According to GGA-PBEsol, NaAlSi (P4/nmm) (r2SCAN structure) has an average Fermi velocity of 4.82 ×10⁵ m/s.

At the r²SCAN level, cubic AgAuCd₂ (Fm3̄m, #225) (r2SCAN-relaxed structure) (remark: the lattice has imaginary phonons at 295 K in one or more functionals) shows an average Fermi velocity of 15.2 ×10⁵ m/s.

According to GGA-PBEsol, rhombohedral Sr₃Ag₂ (R3̄, #148) (r2SCAN-relaxed structure) has an average Fermi velocity of 3.65 ×10⁵ m/s.

According to HSE, LiMgPdSn (F-43m) (r2SCAN structure) has an average Fermi velocity of 11.7 ×10⁵ m/s.

According to LAK, cubic Ni₃InN (Pm3̄m, #221) (r2SCAN-relaxed structure) has an average Fermi velocity of 4.14 ×10⁵ m/s.

At the LAK level, orthorhombic YPd₂Ge (Pnma, #62) (r²SCAN geometry, cell setting with c < b < a) shows an average Fermi velocity of 3.62 ×10⁵ m/s.

At the GGA-PBEsol level, orthorhombic Lu₃Ir (Pnma, #62) (r²SCAN geometry, c < a < b setting) shows an average Fermi velocity of 2.65 ×10⁵ m/s.

According to HSE, Mg2Ir5GeB2 (P4/mbm) (r2SCAN structure) has an average Fermi velocity of 9.49 ×10⁵ m/s.